Simulation summary

PdNi₂Ga [P4/mmm] / HSE03 (remark: doubtful: it relaxed to a cell whose proportions differ from the given one's by over 8%) / calculated E_gap: 0.00 eV
AgHg2InSe4 [I-42m] / HISS / calculated E_gap: 0.77 eV